## Al8P2S9 in C2
HSE06 hybrid DFT results
total magnetic moment per atom: 0.00 Bohr magnetons per atom

## Li2Mg3W5N10 in Cmcm
r2SCAN meta-GGA results
total magnetic moment per atom: 0.00 Bohr magnetons per atom

## Ca9CdO10 in Cmmm
r2SCAN meta-GGA results
total magnetic moment per atom: 0.00 Bohr magnetons per atom

## ScGa2AlO6 in Pna2_1
r2SCAN meta-GGA results
total magnetic moment per atom: 0.00 Bohr magnetons per atom

## KBaMgMn2As3 in P4/nmm
r2SCAN+rVV10 results
total magnetic moment per atom: 0.00 Bohr magnetons per atom

## CuZr2S4 in Fd-3m
r2SCAN meta-GGA results
total magnetic moment per atom: 0.00 Bohr magnetons per atom

## NaAg3Th2O6 in C2/m
r2SCAN meta-GGA results
total magnetic moment per atom: 0.00 Bohr magnetons per atom

## AlV2O4 in Cmmm
r2SCAN meta-GGA results
total magnetic moment per atom: 0.00 Bohr magnetons per atom

## SrCa3Mn8O16 in Pm
r2SCAN+U results
total magnetic moment per atom: 0.00 Bohr magnetons per atom

## Ba3AlTe4Br in I4/mcm
r2SCAN+rVV10 results
total magnetic moment per atom: 0.00 Bohr magnetons per atom

## BaCd3Al2Si2O10F2 in C2
r2SCAN meta-GGA results
total magnetic moment per atom: 0.00 Bohr magnetons per atom

## Sn2SbTe in R-3m
r2SCAN+rVV10 results
total magnetic moment per atom: 0.00 Bohr magnetons per atom